We ran r2SCAN meta-GGA on W2ReB2 (space group P4/mbm) (spin-paired calculation) and found that its modulus of elasticity in shear is 171 GPa and its elastic modulus is 443 GPa. We ran PBEsol+DMFT at 600 K with a fixed double counting on orthorhombic Co2Si (double counting: fixed, kelvin: 600) and found that its magnetic-ion share of the DMFT DOS at the gap edge where that share is smaller (0 if gapless or if a wide band sets the gap) is 0.0 %. When MnTcO4 (space group I41md) is calculated with r2SCAN+U, the total magnetic moment per atom is 0.33 μ_B/atom. When Na4RhH5 (space group I4) is calculated with r2SCAN meta-GGA, the formation energy per atom is -0.27 eV/atom. We ran r2SCANh on RaPtO3 (space group P63mc) and found that its V/N is 16.3 Å3/atom. We ran r2SCAN+U on CoI2 (space group I-4) and found that its largest site-resolved magnetic moment is 2.59 μ_B, its magnetization is 0.00 T and its energy advantage of parallel spin alignment over the best alternative arrangement is -22.4 meV per magnetic atom. When cubic perovskite CsHgF3 is calculated with HSEsol, the calculated Eg is 2.29 eV. When Li3SbO4 (space group C2/m) is calculated with r2SCAN meta-GGA, the theoretical density is 4.62 g cm⁻³, the decomposition energy (negative if stable) is 11 meV per atom and the cohesive energy Ec is 4.34 eV/atom.